{"compound": "GeScTe (100)", "space_group": "P4/nmm", "system": "film thickness 9.6 Å", "method": "r2SCAN", "vacuum work function [eV]": 4.57}
{"compound": "Cs₄O₅Sb₂", "space_group": "Cm", "method": "LAK", "mean atomic volume [Å^3/atom]": 27.7}
{"compound": "AsLaSbY", "space_group": "R3m", "system": "Sb_As[0], 28-site supercell", "method": "r2SCAN", "average nearest-neighbor outward relaxation at the defect site [angstrom]": 0.093, "maximum displacement of a host atom from its unrelaxed position [angstrom]": 0.106}
{"compound": "Cs2VOF5", "space_group": "I4mm", "system": "(100) surface, 9.3 Å film", "method": "r2SCAN", "E_vac − E_CBM [eV]": 4.97}
{"compound": "SrMgNiGa", "space_group": "R3m", "method": "r2SCAN", "cell length a [angstrom]": 4.277, "lattice constant c [angstrom]": 17.67}
{"compound": "InGaSb2", "space_group": "Pmc21", "system": "(010) surface, 7.7 Å film", "method": "HSE06", "calculated Eg [eV]": 1.03, "experiment": "bulk Ga0.5In0.5Sb (alloy, F-43m): band gap 0.43 eV"}
{"compound": "Hg6SeTe5", "space_group": "P2", "system": "neutral Te-on-Hg antisite (site 2 of 4), 24-atom cell, from the pure elements", "method": "r2SCAN", "defect formation enthalpy ΔHf [eV]": 1.53}
{"compound": "rhombohedral antimony", "space_group": "R3̄m", "system": "Li_Sb, 1 out of 32", "method": "vdW-DF-C09", "density of states N(E) averaged over approximately EF ± 0.4 eV [states/eV per atom]": 0.264}
{"compound": "Cu₂NiSn₄ (010)", "space_group": "C2/m", "system": "film thickness 4.1 Å", "method": "r2SCAN", "average nearest-neighbor distance [angstrom]": 2.538, "film thickness (nucleus to nucleus) [angstrom]": 3.071, "minimum interatomic distance [angstrom]": 2.501}
{"compound": "BaRh₂Zn", "space_group": "R3̄m", "method": "PBEsol", "calculated Eg [eV]": 0.00}
{"compound": "Ce₆CoSn₂", "space_group": "P6̄2m", "method": "PET-OMat-S (machine-learned potential)", "mean atomic volume [Å^3/atom]": 26.6}
{"compound": "CuSe₂Y (112̄0)", "space_group": "P3m1", "system": "film thickness 8.1 Å", "method": "r2SCAN", "ionization energy [eV]": 4.76}
{"compound": "Mo₂Te₆W", "space_group": "P6̄m2", "method": "r²SCAN+rVV10", "cell length a [angstrom]": 3.545, "lattice constant c [angstrom]": 22.07}
{"compound": "In₃Rh₂Sc₃ (101̄0)", "space_group": "P6̄2m", "system": "film thickness 12.8 Å", "method": "HISS", "vacuum work function [eV]": 3.52}
{"compound": "Nb5TiC6", "space_group": "C2/m", "method": "PET-OMat-S (machine-learned potential)", "remark": "without LO-TO splitting", "highest phonon wavenumber at q = 0 (without LO–TO splitting) [cm⁻¹]": 646}
{"compound": "K2RuBr6", "space_group": "C2/m", "system": "neutral Br vacancy (2-fold site), 36-atom cell, from the pure elements", "method": "r2SCAN", "defect formation enthalpy ΔHf [eV]": 1.43}
{"compound": "N₂OZr₂ (100)", "space_group": "I4/mmm", "system": "film thickness 12.0 Å", "method": "HSE06", "ionization energy [eV]": 5.32}
{"compound": "Ge₂I₆Sr", "system": "Ge_I[0] (next to 1 Ge and 2 Sr) in a sheet, pure-element reservoirs, 27-atom supercell", "method": "PBEsol", "defect formation enthalpy ΔHf [eV]": 4.50}
{"compound": "Au₂CaSi₂", "system": "(100)-cut slab, ≈11-Å-thick layer", "method": "HSE06", "density of states N(E) averaged over approximately EF ± 0.2 eV [states/eV per atom]": 0.322}
{"compound": "Ta8Sn", "space_group": "I4/mmm", "system": "(100) surface, 14.7 Å film", "method": "r2SCAN", "average nearest-neighbor distance [angstrom]": 2.805, "film thickness (nucleus to nucleus) [angstrom]": 12.91, "minimum interatomic distance [angstrom]": 2.665}
{"compound": "AsRhTi", "space_group": "F4̄3m", "method": "HSE06", "G_VRH [GPa]": 65.82, "modulus of elasticity (Hill average) [GPa]": 176.1, "C11 [GPa]": 242.1, "C12 [GPa]": 149.9, "C44 [GPa]": 83.57, "Hill-averaged Poisson ratio": 0.338}
{"compound": "pyroxene-type iron metagermanate", "method": "r2SCAN", "spin polarisation of the electronic states near the Fermi level [%]": -94.40, "maximum local spin moment [Bohr magnetons]": 3.598}
{"compound": "BeCdSSe (112̄0)", "space_group": "P3m1", "system": "film thickness 5.7 Å", "method": "mTASK", "ionization energy [eV]": 5.93}
{"compound": "LaMg₂Pt (010)", "space_group": "Cmcm", "system": "film thickness 5.2 Å", "method": "r2SCAN", "vacuum work function [eV]": 2.72}
{"compound": "Ca₂GeSnTe₄", "space_group": "P2/m", "system": "V_Ca[0] (site 2 of 2), pure-element reservoirs, 32-atom supercell", "method": "r2SCAN", "defect formation enthalpy ΔHf [eV]": 4.28}
{"compound": "AgGaS₄Zn₂ (100)", "space_group": "I4̄2m", "system": "film thickness 8.2 Å", "method": "HSE06", "average nearest-neighbor distance [angstrom]": 2.262, "film thickness (nucleus to nucleus) [angstrom]": 8.420, "minimum interatomic distance [angstrom]": 2.178}
{"compound": "Ag2Cu7", "space_group": "I4/mmm", "system": "(110) surface, 7.7 Å film", "method": "PBEsol", "vacuum work function [eV]": 4.64}
{"compound": "Sr2ScSbO6", "space_group": "C2/m", "system": "neutral O vacancy (4-fold site), 30-atom cell, from the pure elements", "method": "SCAN+rVV10", "remark": "doubtful: it includes the strain energy of another functional's geometry", "defect formation enthalpy ΔHf [eV]": 4.71}
{"compound": "MgPtSc (101̄0)", "space_group": "P6̄2m", "system": "film thickness 18.4 Å", "method": "r²SCAN+SOC", "calculated Eg [eV]": 0.00}
{"compound": "C₃N₆Sc₂", "space_group": "R32", "method": "r2SCAN", "directional harmonic mean hole mass ⟨1/mh*⟩⁻¹ [m_e]": 0.920, "G_VRH [GPa]": 33.61, "modulus of elasticity (Hill average) [GPa]": 90.31, "C11 [GPa]": 100.2, "C12 [GPa]": 54.88, "C13 [GPa]": 92.46}
{"compound": "Bi₂CaSrZn", "space_group": "Cmc2₁", "method": "PBEsol", "mean atomic volume [Å^3/atom]": 31.3}
{"compound": "CrFe₄Ir", "space_group": "F4̄3m", "system": "Pt_Ir, 1 out of 4", "method": "PBEsol", "remark": "doubtful", "density of states N(E) averaged over approximately EF ± 0.4 eV [states/eV per atom]": 0.888, "spin polarisation of the electronic states near the Fermi level [%]": 2.68, "total spin moment per cell [Bohr magnetons]": 21.98, "maximum local spin moment [Bohr magnetons]": 2.102}